DFT results

Compound, Symmetry, System, Method, Remark, Result, experimental value
BaCaAu2As2, P-3m1, "(11-20) surface, 8.9 Å film", HSEsol+SOC, -, valence band maximum below the vacuum level 3.49 eV, -
ZrSn3S4Se4, "C2/m, #12", "substitutional Te impurity at the S site (next to 2 Sn and 1 Zr), substituted fraction x = 1/8", HSE06 hybrid DFT, doubtful: it includes the strain energy of another functional's geometry, substitution energy 0.72 eV, -
ordered WS0.5SeTe0.5, "P3m1, #156", "neutral W monovacancy (next to 3 Se and 3 Te), supercell of 24 atoms", optB88-vdW, doubtful, net spin magnetisation per cell 0.218 Bohr magnetons; largest atomic spin magnetic moment 0.036 Bohr magnetons, -
Cs2ThBr5I, "I4mm, #107", "neutral I self-interstitial, supercell of 36 atoms", DD-RSH-CAM, -, theoretical widest gap in the density of states around EF 3.274 eV; theoretical ε(lowest unoccupied) − ε(highest occupied) 2.651 eV; net spin magnetisation per cell 1 Bohr magnetons; largest atomic spin magnetic moment 0.733 Bohr magnetons, -
PdAl3(100) slab, "Pnma, #62", thickness t = 6.7 Å, r²SCAN+D3(BJ), -, DOS within ~0.2 eV of EF 0.175 states/eV per atom, -
CuGa2Te4, "I-42m, #121", -, GGA-PBEsol, -, atomic volume 28.1 Å^3/atom, -
Ga2Te3, I41md, "As substituting for Te (2-fold site), 1 in 18", HSE06 hybrid DFT, -, theoretical widest gap in the density of states around EF 0.811 eV; theoretical ε(lowest unoccupied) − ε(highest occupied) 0.811 eV; net spin magnetisation per cell 1 Bohr magnetons; largest atomic spin magnetic moment 0.455 Bohr magnetons, undoped Ga2Te3 (F-43m): band gap 1.1 eV (298 K)
CaLa2P, R-3m, "(11-20) surface, 6.0 Å film", GGA-PBEsol, -, γ_surf 0.83 J m-2, -
SrCaYAgSe4, "P2/m, #10", -, B1WC, -, atomic volume 25.3 Å^3/atom, -
ordered HfPtS1.5Se2.5, "Cm, #8", "2D slab, 2L", DFT-LDA, doubtful, CBM depth below vacuum 5.18 eV, -
Ta2Ru3(110) slab, "I4/mmm, #139", thickness t = 6.7 Å, DFT-LDA, -, DOS within ~0.2 eV of EF 1.221 states/eV per atom, -
Li2MnSnSe4, I-4, -, GGA-PBEsol, -, largest atomic spin magnetic moment 4.134 Bohr magnetons, -